| Compound | Symmetry | System | Method | Remark | Result |
|---|---|---|---|---|---|
| InGa3Al2As2Sb4 | P1, No. 1 | +2% uniaxial strain along [010] | MACE-MPA-0 (machine-learned potential) | - | energy relative to the unstrained structure 2.446 meV per atom; longitudinal stress in uniaxial tension (+) or compression (−) 1.372 GPa |
| In2TeS | Ima2, No. 46 | +2.4% biaxial strain in the (001) plane, other dimensions held | PET-OMat-S (machine-learned potential) | - | energy relative to the unstrained structure 4.810 meV per atom; mean in-plane stress σ∥ (positive = tensile) 0.990 GPa |
| Al4N2AsSb | Pmm2 | -1% biaxial strain in the (100) plane | PET-OMAD-S (machine-learned potential) | doubtful: it relaxed to a cell whose proportions differ from the given one's by over 8% | energy relative to the unstrained structure 0.871 meV per atom; mean in-plane stress σ∥ (positive = tensile) -0.912 GPa |
| CoPtNi3Al5 | I4mm, No. 107 | -1.5% biaxial strain in the (001) plane | CHGNet 0.3.0 (machine-learned potential) | - | energy relative to the unstrained structure 1.704 meV per atom; mean in-plane stress σ∥ (positive = tensile) -1.386 GPa |
| ZrS2 | P63mc | +1% biaxial strain in the (0001) plane, other dimensions held | MACE-MPA-0+D3(BJ) (machine-learned potential) | - | energy relative to the unstrained structure 2.444 meV per atom; mean in-plane stress σ∥ (positive = tensile) 1.692 GPa |
| V3Co7 | C2/m, No. 12 | +1% biaxial strain in the (100) plane, other dimensions held | MEAM (force field) | - | energy relative to the unstrained structure 2.788 meV per atom; mean in-plane stress σ∥ (positive = tensile) 3.887 GPa |
| Cu2CdSiS2Se2 | C2, No. 5 | +2.25% shear strain between [100] and [010] | PET-OMat-S (machine-learned potential) | - | energy relative to the unstrained structure 1.238 meV per atom; shear stress τ 0.841 GPa |
| HfSiO4 | F-43m, No. 216 | -1.2% uniaxial strain along [110] | MACE-MPA-0 (machine-learned potential) | - | energy relative to the unstrained structure 0.627 meV per atom; longitudinal stress in uniaxial tension (+) or compression (−) -0.705 GPa |
| Ba2SnTiO6 | Fm-3m, No. 225 | -4.5% uniaxial strain along [110] | PET-MAD-S 1.6 (machine-learned potential) | - | energy relative to the unstrained structure 24.70 meV per atom; longitudinal stress in uniaxial tension (+) or compression (−) -13.39 GPa |
| Hg2Cd4S3Se3 | P3m1, No. 156 | +1.6% biaxial strain in the (0001) plane | PET-MAD-S 1.6 (machine-learned potential) | - | energy relative to the unstrained structure 3.733 meV per atom; mean in-plane stress σ∥ (positive = tensile) 1.364 GPa |
| K4Au2PBi | Amm2, No. 38 | +2% uniaxial strain along [100], other dimensions held | PET-OMAD-S (machine-learned potential) | - | energy relative to the unstrained structure 0.937 meV per atom; longitudinal stress in uniaxial tension (+) or compression (−) 0.410 GPa |
| AlBN2 | P-4m2, No. 115 | -3% biaxial strain in the (110) plane | PET-OMat-S (machine-learned potential) | - | energy relative to the unstrained structure 24.18 meV per atom; mean in-plane stress σ∥ (positive = tensile) -16.27 GPa |